Computed values

Ag3ZnGa2 intermetallic (space group Pmmn)
functional: r²SCAN
spectral extent of optical hyperbolicity: 0.00 eV
average interband contribution to Im(ε) in the 800–2500 nm range: 52

Sc4Ag3Sn intermetallic (space group P4/mmm)
functional: r²SCAN
spectral extent of optical hyperbolicity: 0.00 eV
average interband contribution to Im(ε) in the 800–2500 nm range: 23